| crystal | theory | energy of the broken-symmetry quartet relative to the sextet [kJ/mol] |
|---|---|---|
| gaseous WBr | ωB97M-V//PBE0-D3(BJ) | 61.4 |
| gaseous FeI3 | PBE0-D3(BJ) | 40.4 |